K$_2$TaNbO$_6$ (space group No. 99) by PBEsol → ΔE$_f$ -2.70 eV per atom
MoTaS4 (space group P-6m2) by PET-OMat-S (machine-learned potential) (remark: doubtful: it includes the strain energy of another functional's geometry) → ΔE$_f$ -0.94 eV per atom
Ga$_7$P$_3$Sb$_4$ (space group No. 160) by PBEsol → ΔE$_f$ -0.16 eV per atom
PtP$_2$ (space group No. 15) by PBEsol → ΔE$_f$ -0.62 eV per atom
ordered InSb$_{0.75}$As$_{0.25}$ (space group No. 156) by r²SCAN+rVV10 (remark: doubtful: it includes the strain energy of another functional's geometry) → ΔE$_f$ -0.21 eV per atom
NiSi$_2$ (space group No. 139) by SevenNet-l3i5 (machine-learned potential) (remark: doubtful: it relaxed to a cell whose proportions differ from the given one's by over 8%) → ΔE$_f$ -0.06 eV per atom; vs measured: NiSi2 (Fm-3m): formation enthalpy = -86.5 kJ/mol (298 K)
BaSrZrTiO$_6$ (space group No. 84) by PBE (remark: doubtful: it includes the strain energy of another functional's geometry) → ΔE$_f$ -3.18 eV per atom
Ta$_2$Nb$_4$C$_3$ (space group No. 12), C2/m order with 39% unlike pairs by SevenNet-0 (machine-learned potential) → ΔE$_f$ -0.57 eV per atom